| Crystal | Case | Theory | Remark | Result |
|---|---|---|---|---|
| Zn diffusion along the Σ7(321)[-111] STGB in fcc Rh | - | PBEsol | the same calculation in r2SCAN missed its lab check | migration energy of the substitutional zinc–rhodium vacancy complex along [-111] 1.05 eV; migration energy of the substitutional zinc–rhodium vacancy complex along [1-45] 1.05 eV; Zn interstitial(cy) migration barrier along [-111] 1.69 eV |
| Zn diffusion along the coincidence interface of Rh(111) with Ti-terminated TiN(111) | matched at 16:13 surface cells, rotated by 13.9°, TiN strained by -0.4% and -0.4% | PBEsol | the same calculation in r2SCAN missed its lab check; an idealized interface; metastable, as the host can rebuild around the defect | migration energy of the substitutional zinc–rhodium vacancy complex along [-101] 1.95 eV; migration energy of the substitutional zinc–rhodium vacancy complex along [1-21] 1.95 eV |